Simulation summary

An indium-on-gallium substitution (In_Ga) (next to 1 N) in Ga3N2P (P3m1) (1 in 12) was studied in LDA, where its density of electronic states g(E) within roughly 0.4 eV on either side of the Fermi level equals 0.086 states/eV per atom.